Simulation summary

cubic TiSrO3 | DFT-PBE | one-third of the trace of the high-frequency dielectric tensor 6.233; vs observed: electronic permittivity 6.1 (refractive index squared)
Pb3S2Se [I4/mmm], +2.4% biaxial strain in the (001) plane | DFT-PBE (remark: doubtful) | one-third of the trace of the high-frequency dielectric tensor 16.45 | n_avg (long-wavelength limit, mean over directions) 4.056
zinc-blende AlP [F-43m] | r2SCAN+D3(BJ) | one-third of the trace of the high-frequency dielectric tensor 7.344 | n_avg (long-wavelength limit, mean over directions) 2.710 | n_e − n_o 0.000; vs observed: electronic permittivity 7.5 (300 K), refractive index 3 (zincblende, at 500 nm)
HgTe [P3_221] | DFT-PBE (remark: doubtful) | one-third of the trace of the high-frequency dielectric tensor 14.24; vs observed: HgTe (zincblende, F-43m): electronic permittivity 14